Computed values

## sodium thioarsenate (space group Pmn2<sub>1</sub>, no. 31)
DFT-LDA results
remark: doubtful: it includes the strain energy of another functional's geometry
formation energy from the elements: -0.76 eV/atom

## AlGaSeS (space group Pm)
rVV10 results
formation energy from the elements: -0.77 eV/atom

## Mg<sub>2</sub>CdZnO<sub>4</sub> (space group P-4m2, no. 115)
MACE-MPA-0 (machine-learned potential) results
formation energy from the elements: -2.05 eV/atom

## Sc2Ni2Ga (space group Immm)
DFT (PBEsol) results
formation energy from the elements: -0.63 eV/atom

## ZrCuInAl (space group Pmmm)
DFT (r2SCAN) results
formation energy from the elements: -0.34 eV/atom

## Mg2SiGeSe6 (space group R3)
SevenNet-0 (machine-learned potential) results
formation energy from the elements: -0.54 eV/atom

## RbCsAg<sub>3</sub>AuP<sub>2</sub> (space group Cm, no. 8)
TM results
formation energy from the elements: -0.07 eV/atom

## Ca2AgIn (space group Fm-3m)
hybrid DFT (HSE06) results
formation energy from the elements: -0.37 eV/atom

## Mg<sub>2</sub>CdHgTe<sub>4</sub> (space group P3m1, no. 156)
DFT-LDA results
formation energy from the elements: -0.55 eV/atom

## CaAuB (space group P-6m2, no. 187)
r²SCAN+rVV10 results
formation energy from the elements: -0.17 eV/atom

## VNi<sub>6</sub>Sn (space group P4/mmm, no. 123)
BEEF-vdW results
formation energy from the elements: -0.20 eV/atom

## TiAuZnGa (space group Pmmm, no. 47)
DFT (PBEsol) results
formation energy from the elements: -0.39 eV/atom